Simulation summary

Crystal; Space group; Functional; Remark; Formation energy from the elements [eV/atom]
monoclinic magnesium lead tin selenide (MgPb₂SnSe₄); C2/m; PET-OMat-S (machine-learned potential); -; -0.67
orthorhombic intermetallic WMoRuNi; Pmmm; HSE06; -; 0.04
monoclinic Pb₄CdTe₂Se₃; Cm; LDA; doubtful: it includes the strain energy of another functional's geometry; -0.38
Li2Ca4PNSe2; I4/mmm; RPA@r2SCAN; -; -1.32
NbAuAg; Cmme; r²SCAN; -; -0.12
trigonal indium gallium nitride (InGa₅N₆); P3m1; MACE-MPA-0+D3(BJ) (machine-learned potential); -; -0.50
tetragonal Zn₄SnSiO₈; I4̄; HSE06; -; -1.78
orthorhombic intermetallic Y₂PtCuAl₄; Amm2; r2SCAN+SOC; -; -0.80
orthorhombic intermetallic MgTi₂Ta; Cmmm; r²SCAN; -; 0.08
cubic intermetallic NiGaSn; F4̄3m; PBEsol; -; -0.30
monoclinic CaPtAs₂O₈; C2/m; LDA; doubtful: it includes the strain energy of another functional's geometry; -1.70
triclinic ZnIn₃PTe₃Se; P1; r²SCAN; -; -0.52